DFT results

Experimentally, FePt3 (Pm-3m) has an ordered moment of 3.3 μB (Cu3Au type, for Fe, atomically ordered, neutron diffraction).
Q: What does vdW-DF-C09 give for L12 FePt3 (Pm-3m) (remark: not the ground state)?
A: The density of states within about 0.2 eV of the Fermi level is 1.127 states/eV per atom, the mean Fermi velocity is 3.135 10⁵ m/s, the spin polarisation near the Fermi level is -36.72 % and the largest spin moment on one atom is 3.239 μB.

Q: What does DFT (PBE) give for Au3Cd3AlAs (Pmm2)?
A: The density of states within about 0.2 eV of the Fermi level is 0.288 states/eV per atom.

Task: estimate the LAK result for HfNb2O6 (C222).
Answer: density of states within about 0.2 eV of the Fermi level 0.621 states/eV per atom

Q: What does SCAN give for Ta2Nb2CN3 (P-6m2) (remark: doubtful)?
A: The density of states within about 0.2 eV of the Fermi level is 0.356 states/eV per atom.

Q: What does PBE+rVV10L give for RuCuGa4 (Pmmm) (ε_biax = +1.5% in the (001) plane)?
A: The density of states within about 0.2 eV of the Fermi level is 0.363 states/eV per atom.

Task: estimate the DFT (PBEsol) result for HfZr2N3 (Immm) (ε_biax = +2% in the (100) plane, all other strains zero).
Answer: density of states within about 0.2 eV of the Fermi level 0.332 states/eV per atom, energy relative to the unstrained cell 18.17 meV/atom and mean in-plane stress, positive in tension 11.80 GPa

Q: What does DFT-LDA give for Ga3AlN3Sb (Pmm2)?
A: The density of states within about 0.2 eV of the Fermi level is 0.166 states/eV per atom.

Q: What does WC give for a sheet of Nb2SeTe3 (-0.8% uniaxial strain along a shortest lattice vector)?
A: The density of states within about 0.2 eV of the Fermi level is 0.912 states/eV per atom.

Task: estimate the TPSS result for TaNbAl6 (P4/mmm) (ε_biax = -1% in the (001) plane).
Answer: density of states within about 0.2 eV of the Fermi level 0.127 states/eV per atom

Task: estimate the DFT-LDA result for Cu3Au-type PdAu3.
Answer: density of states within about 0.2 eV of the Fermi level 0.329 states/eV per atom and mean Fermi velocity 8.381 10⁵ m/s

Task: estimate the DFT (PBEsol) result for hcp Cd.
Answer: density of states within about 0.2 eV of the Fermi level 0.212 states/eV per atom, mean Fermi velocity 13.81 10⁵ m/s, Drude plasma energy (mean over directions) 8.055 eV, Drude plasma energy (in the basal plane) 7.674 eV, Drude plasma energy (along c) 8.767 eV and resistivity times mean free path, ρλ (mean over directions) 11.77 10⁻¹⁶ Ω m²

Q: What does LAK give for TaTiC2 (R-3m)?
A: The density of states within about 0.2 eV of the Fermi level is 0.283 states/eV per atom and the mean Fermi velocity is 7.225 10⁵ m/s.

Q: What does rev-vdW-DF2 give for TiTa2NbC4 (R3m) (ε_biax = +2% in the (0001) plane)?
A: The density of states within about 0.2 eV of the Fermi level is 0.324 states/eV per atom.

Q: What does r2SCAN meta-GGA give for TiMoCN (R3m)?
A: The density of states within about 0.2 eV of the Fermi level is 0.373 states/eV per atom and the mean Fermi velocity is 5.435 10⁵ m/s.

Q: What does DFT (PBEsol) give for Sr2RuSnO6 (I4/m) (ε_[001] = -1.6%, uniaxial)?
A: The density of states within about 0.2 eV of the Fermi level is 0.404 states/eV per atom, the spin polarisation near the Fermi level is -99.12 % and the largest spin moment on one atom is 1.352 μB.

Q: What does DFT (PBEsol) give for D019 V3Sn (P63/mmc) (at 4 GPa)?
A: The density of states within about 0.2 eV of the Fermi level is 1.330 states/eV per atom.